Simulation summary

compound, system, method, remark, result
"initially bare InP(110), after adsorbing 6.1 HF per nm²", 1.47 nm² cell, r²SCAN+rVV10, from a provisional projection, "ICOHP_avg,before of retained P–In back bonds for surface P that ends up bonded to 1 added H -4.80 eV; post-modification mean ICOHP of surviving back bonds to In at surface P bonded to 1 added H -4.32 eV"
"hydroxylated bixbyite In2O3(111), with 3.4 bridging OH per nm², after adsorbing 4.5 HF per nm²", 1.78 nm² cell, r²SCAN+rVV10, "a rebuilt layer, which a real surface needn't reach; from a provisional projection", "ICOHP_avg,before of retained O–In back bonds for surface O that ends up bonded to 1 added H -4.01 eV; post-modification mean ICOHP of surviving back bonds to In at surface O bonded to 1 added H -3.18 eV"